Simulation summary

VNi (space group P4/mmm), +0.5% uniaxial strain along [001]
functional: MEAM (force field)
energy relative to the unstrained cell: 0.318 meV/atom
uniaxial stress, positive in tension: 1.638 GPa

Na3Ag3Sb2 (space group R-3m)
functional: GW (G0W0@r2SCAN)
calculated smallest direct gap: 0.994 eV
median energy of the optical transitions: 2.495 eV

AlGa₇Te₃Se₅ (space group P3m1), (0001) biaxial strain, ε = -0.75%
functional: HSE06+D3(BJ)
calculated smallest direct gap: 1.568 eV

PbSb₂O₆ (lead metaantimonate) (space group P3̄1m), under uniaxial strain of +1.5% in the [11̄00] direction, other dimensions fixed
functional: SevenNet-l3i5 (machine-learned potential)
energy relative to the unstrained cell: 2.115 meV/atom
uniaxial stress, positive in tension: 2.933 GPa

CsCl-type barium sulfide, under an applied pressure of 3 GPa
functional: HSE06
mean electron mass: 0.36 m_e

ZnPtCoTi (space group I4̄m2)
functional: PBEsol
density of states within about 0.4 eV of the Fermi level: 0.559 states/eV per atom
largest spin moment on one atom: 1.135 μB

TiMo5Ir2 (space group P-4m2), +3% uniaxial strain along [100]
functional: MACE-MPA-0 (machine-learned potential)
energy relative to the unstrained cell: 11.13 meV/atom
uniaxial stress, positive in tension: 7.888 GPa

Pd₂Cu₃Rh (space group P4/mmm)
functional: r²SCAN
density of states within about 0.2 eV of the Fermi level: 0.878 states/eV per atom
spin polarisation near the Fermi level: -45.21 %
largest spin moment on one atom: 0.810 μB